Calculated properties

ScPt3Al2 [#194] by r2SCAN → Sc 3d orbital occupancy per atom 1.7, band center ε_3d − E_F of occupied Sc states -2.80 eV, Pt 5d orbital occupancy per atom 9.0, band center ε_5d − E_F of occupied Pt states -4.13 eV, Al 3p orbital occupancy per atom 2.3, band center ε_3p − E_F of occupied Al states -4.29 eV
ScWRh6 [#123] by r2SCAN → Sc 3d orbital occupancy per atom 1.8, band center ε_3d − E_F of occupied Sc states -2.52 eV, W 5d orbital occupancy per atom 4.7, band center ε_5d − E_F of occupied W states -3.40 eV, Rh 4d orbital occupancy per atom 8.2, band center ε_4d − E_F of occupied Rh states -2.87 eV
C12H10BiCl3N2 [#2] by r2SCAN+rVV10 → Bi 6s orbital occupancy per atom 2.0, mean energy of the filled bismuth 6s states measured from the valence band edge -8.68 eV, Bi 6p orbital occupancy per atom 1.5, mean energy of the filled bismuth 6p states measured from the valence band edge -3.09 eV, Cl 3p orbital occupancy per atom 5.5, mean energy of the filled chlorine 3p states measured from the valence band edge -1.61 eV
La2Cu4Ga3Ge [P-4m2] by r2SCAN → La 5d orbital occupancy per atom 2.2, band center ε_5d − E_F of occupied La states -2.40 eV, La 4f orbital occupancy per atom 0.2, band center ε_4f − E_F of occupied La states -1.77 eV, Cu 3d orbital occupancy per atom 9.7, band center ε_3d − E_F of occupied Cu states -3.29 eV
Ca2Ag3GaGe4 [P-4m2] by r2SCAN → Ge 4s orbital occupancy per atom 1.6, band center ε_4s − E_F of occupied Ge states -8.55 eV, Ge 4p orbital occupancy per atom 3.3, band center ε_4p − E_F of occupied Ge states -3.05 eV
MgAg3Zn [#15] by r2SCAN → Ag 4d orbital occupancy per atom 9.9, band center ε_4d − E_F of occupied Ag states -5.24 eV, Zn 3d orbital occupancy per atom 10, band center ε_3d − E_F of occupied Zn states -7.67 eV
Y2Mg3Pt4 [P21/c] by r2SCAN → Y 4d orbital occupancy per atom 2.1, band center ε_4d − E_F of occupied Y states -3.00 eV, Pt 5d orbital occupancy per atom 9.3, band center ε_5d − E_F of occupied Pt states -3.31 eV
Fr2AgCoF6 [#71] by r2SCAN+U → Ag 4d orbital occupancy per atom 9.9, mean energy of the filled silver 4d states measured from the valence band edge -0.96 eV, Co 3d orbital occupancy per atom 6.6, mean energy of the filled cobalt 3d states measured from the valence band edge -5.25 eV, F 2p orbital occupancy per atom 5.7, mean energy of the filled fluorine 2p states measured from the valence band edge -2.98 eV
Cs3SbF8 [#186] by r2SCAN → Cs 5p orbital occupancy per atom 5.9, mean energy of the filled cesium 5p states measured from the valence band edge -5.50 eV, Sb 5s orbital occupancy per atom 0.7, mean energy of the filled antimony 5s states measured from the valence band edge -8.83 eV, Sb 5p orbital occupancy per atom 0.8, mean energy of the filled antimony 5p states measured from the valence band edge -5.50 eV
PF5 [#194] by r2SCAN+rVV10 → P 3p orbital occupancy per atom 0.8, mean energy of the filled phosphorus 3p states measured from the valence band edge -5.14 eV, F 2p orbital occupancy per atom 5.5, mean energy of the filled fluorine 2p states measured from the valence band edge -2.46 eV
γ-TiCu [#129] by r2SCAN → Ti 3d orbital occupancy per atom 3.0, band center ε_3d − E_F of occupied Ti states -1.47 eV, Cu 3d orbital occupancy per atom 9.7, band center ε_3d − E_F of occupied Cu states -3.49 eV
RbZn2InBr6 [#15] by r2SCAN+rVV10 → In 5p orbital occupancy per atom 0.9, Br 4p orbital occupancy per atom 5.6, mean energy of the filled bromine 4p states measured from the valence band edge -2.04 eV
Rb4La3PuSe8 [R-3m] by r2SCAN+rVV10 → Pu 5f orbital occupancy per atom 5.3, mean energy of the filled plutonium 5f states measured from the valence band edge -0.58 eV, Se 4p orbital occupancy per atom 4.8, mean energy of the filled selenium 4p states measured from the valence band edge -2.06 eV
GaRh2O6 [#136] by r2SCAN → O 2p orbital occupancy per atom 4.8, band center ε_2p − E_F of occupied O states -3.76 eV
LaIrSbO [P4/nmm] by r2SCAN → La 5d orbital occupancy per atom 1.4, band center ε_5d − E_F of occupied La states -4.69 eV, La 4f orbital occupancy per atom 0.2, band center ε_4f − E_F of occupied La states -3.63 eV, Ir 5d orbital occupancy per atom 8.2, band center ε_5d − E_F of occupied Ir states -3.34 eV
YPdCu [C2/m] by r2SCAN → Y 4d orbital occupancy per atom 2.0, band center ε_4d − E_F of occupied Y states -2.60 eV, Pd 4d orbital occupancy per atom 9.4, band center ε_4d − E_F of occupied Pd states -3.31 eV, Cu 3d orbital occupancy per atom 9.7, band center ε_3d − E_F of occupied Cu states -3.05 eV
AgTa3O8 [#72] by r2SCAN → Ag 4d orbital occupancy per atom 9.9, mean energy of the filled silver 4d states measured from the valence band edge -1.23 eV, Ta 5d orbital occupancy per atom 2.3, mean energy of the filled tantalum 5d states measured from the valence band edge -4.67 eV, O 2p orbital occupancy per atom 4.9, mean energy of the filled oxygen 2p states measured from the valence band edge -3.39 eV
CuCoFeF6 [P42nm] by r2SCAN+U → Cu 3d orbital occupancy per atom 9.2, mean energy of the filled copper 3d states measured from the valence band edge -2.38 eV, Co 3d orbital occupancy per atom 7.1, mean energy of the filled cobalt 3d states measured from the valence band edge -3.41 eV, Fe 3d orbital occupancy per atom 6.0, mean energy of the filled iron 3d states measured from the valence band edge -3.90 eV
KMnHP3O10 [C2/c] by r2SCAN+U → K 3p orbital occupancy per atom 6.0, mean energy of the filled potassium 3p states measured from the valence band edge -12.01 eV, Mn 3d orbital occupancy per atom 4.8, mean energy of the filled manganese 3d states measured from the valence band edge -3.73 eV, H 1s orbital occupancy per atom 0.4, mean energy of the filled hydrogen 1s states measured from the valence band edge -8.40 eV
Tl2AgAlF6 [#225] by r2SCAN → Tl 6s orbital occupancy per atom 1.9, mean energy of the filled thallium 6s states measured from the valence band edge -2.62 eV, Tl 6p orbital occupancy per atom 0.4, mean energy of the filled thallium 6p states measured from the valence band edge -3.90 eV, Ag 4d orbital occupancy per atom 9.9, mean energy of the filled silver 4d states measured from the valence band edge -0.62 eV
La12Rh6Sn [#204] by r2SCAN → Sn 5s orbital occupancy per atom 1.5, band center ε_5s − E_F of occupied Sn states -6.95 eV, Sn 5p orbital occupancy per atom 3.1, band center ε_5p − E_F of occupied Sn states -1.56 eV
Nb5V3S20 [#8] by r2SCAN+rVV10 → Nb 4d orbital occupancy per atom 3.9, V 3d orbital occupancy per atom 3.7, band center ε_3d − E_F of occupied V states -2.34 eV, S 3p orbital occupancy per atom 4.3, band center ε_3p − E_F of occupied S states -3.93 eV
KGdTeSe [R3m] by r2SCAN+rVV10 → K 3p orbital occupancy per atom 6.0, mean energy of the filled potassium 3p states measured from the valence band edge -13.65 eV, Gd 5d orbital occupancy per atom 1.8, Gd 4f orbital occupancy per atom 7.1, mean energy of the filled gadolinium 4f states measured from the valence band edge -4.94 eV, Te 5s orbital occupancy per atom 1.7
Sr2YbMoO6 [P21/c] by r2SCAN+U → O 2p orbital occupancy per atom 5.0, mean energy of the filled oxygen 2p states measured from the valence band edge -3.72 eV